Computed values

With r2SCAN, we obtain for body-centered cubic molybdenum (+1.5% [001] uniaxial strain) a crystal density of 10.11 g/cm³, a mean nearest-neighbour distance of 2.736 angstrom, a distance from molybdenum to the closest atom in its first coordination shell of 2.736 angstrom, a distance from molybdenum to the furthest atom in its first coordination sphere of 2.736 angstrom and a mean lateral strain ε$_{lat}$ of -0.357 %. Experimentally, unstrained Mo (Im-3m) has a density of 10.22 g/cm³ (at STP).
Calculations on Rb$_{2}$I$_{2}$BrCl (P-1, triclinic) (superlattice with 2/2 periodicity) with r2SCAN yield a crystal density of 3.429 g/cm³, a mean nearest-neighbour distance of 3.074 angstrom, a unit cell dimension a of 4.733 angstrom, a b lattice parameter of 9.473 angstrom, a c-axis length of 11.91 angstrom and a mean Cl–neighbor distance (6 nearest neighbors) of 3.282 angstrom.